{"compound": "CN", "space_group": "Pnnm", "method": "HSE06 hybrid DFT", "volume [Å³ per atom]": 6}
{"compound": "indium gallium phosphide In2GaP3", "space_group": "R3", "method": "WC", "mean electron mass [electron masses]": 0.07}